{"compound": "low-density a-InGaZnO4 (ρ = 4.75 g/cm³)", "system": "Ga atom (bonded to 4 O; 3.97 Å from the defect) at an O vacancy holding one H (charge +1; as H on metal; the missing O was bonded to 1 Ga and 2 Zn; nearest metals Ga at 1.8 Å, Zn at 2.1 Å, Zn at 2.8 Å, In at 3.1 Å and Ga at 3.7 Å)", "method": "LAK on r2SCAN geometries", "remark": "such values missed their lab check; a learned potential made the glass", "⁷¹Ga quadrupolar coupling constant C_Q [MHz]": 34.5}